First-principles data

Mg3NbN3 (Cmcm) / GGA-PBEsol / mean atomic volume 13.0 Å3/atom
Zr4InB2Se (#187), in the unit cell of Zr4InC2Se / DFT-LDA / DOS within ~0.2 eV of EF 0.539 states/eV per atom